## monoclinic zirconium(IV) oxide (P2_1/c, No. 14), complex of C on the O site and Si on the Zr site, charge +3, spin 1/2, on the O site with 3 Zr at a mean 2.09 Å, about C1 symmetry, nucleus: O with 1 C at 1.37 Å and 2 Zr at 2.14 to 2.21 Å, 1.37 Å from the atom with the most spin
HSE06 results
¹⁷O A_iso: -11.9 MHz
electron–nuclear dipolar coupling constant T for ¹⁷O (A∥ = A_iso + 2T): -13.0 MHz
¹⁷O quadrupole coupling constant: -7.46 MHz
EFG asymmetry parameter η: 0.75
spin-up minus spin-down electron count in the atom's Voronoi cell: 0.078 electrons
local s-channel spin population (PAW-sphere projection): 0.001 electrons